Formula	Case	Method	Centre-to-ligand Cr–C distance [Å]	d(Cr–P) [Å]	Smallest carbon–chromium–carbon angle [degrees]	Largest C–Cr–C bond angle [degrees]	Minimum C-Cr-P angle [degrees]	max. bond angle C-Cr-P [degrees]
gaseous Cr(CO)4(PF3)⁻	doublet, anion of: tetracarbonyl(trifluorophosphine)chromium	ωB97X-D3(BJ)	1.872	2.079	89	169	95	97